DFT results

r2SCAN predicts that Cu2Au3 (I4/mmm) has a nearest neighbours (Cu–Au) of 2.68 Å.
r²SCAN+rVV10 gives HI8 (P-1) a nearest neighbours (H–I) of 1.93 Å and a nearest neighbours (I–I) of 2.89 Å.
r2SCAN gives Cu2Ti3 (I4/mmm) a nearest neighbours (Cu–Cu) of 2.53 Å, a nearest neighbours (Ti–Cu) of 2.62 Å and a nearest neighbours (Ti–Ti) of 2.82 Å.
r²SCAN+rVV10 gives CsCrP2Se2S5 (C2) a nearest neighbours (P–S) of 2.02 Å, a nearest neighbours (P–Se) of 2.18 Å, a nearest neighbours (Cr–S) of 2.42 Å and a nearest neighbours (Cs–S) of 3.48 Å.
r2SCAN predicts that Er2P3N7 (P-42_1m) has a nearest neighbours (P–N) of 1.57 Å and a nearest neighbours (Er–N) of 2.34 Å.
r²SCAN+U predicts that Rb2Cr(SO4)2·6H2O (P21/c) has a nearest neighbours (H–O) of 0.98 Å, a nearest neighbours (S–O) of 1.47 Å, a nearest neighbours (Cr–O) of 2.04 Å and a nearest neighbours (Rb–O) of 2.93 Å.
r²SCAN+rVV10 gives PuLiRbS3 (Cmcm) a nearest neighbours (Li–S) of 2.38 Å, a nearest neighbours (Pu–S) of 2.70 Å and a nearest neighbours (Rb–S) of 3.34 Å.
r2SCAN gives Au4HfSc (C2/m) a nearest neighbours (Au–Au) of 2.88 Å, a nearest neighbours (Hf–Au) of 2.88 Å and a nearest neighbours (Sc–Au) of 2.90 Å.
r²SCAN+U gives Ti3Mn5Ca8O23 (Pmm2) a nearest neighbours (Ti–O) of 1.80 Å, a nearest neighbours (Mn–O) of 1.84 Å and a nearest neighbours (Ca–O) of 2.33 Å.
r2SCAN gives Pd2Sc3Ge4 (C2/m) a nearest neighbours (Pd–Ge) of 2.46 Å and a nearest neighbours (Sc–Ge) of 2.76 Å.
r2SCAN gives Rh3Mn2Mg (P4/mmm) a nearest neighbours (Mn–Rh) of 2.61 Å and a nearest neighbours (Mg–Rh) of 2.68 Å.
r2SCAN gives Hf2Ni4ZnAl (P-3m1) a nearest neighbours (Ni–Al) of 2.43 Å, a nearest neighbours (Ni–Zn) of 2.43 Å and a nearest neighbours (Hf–Ni) of 2.67 Å.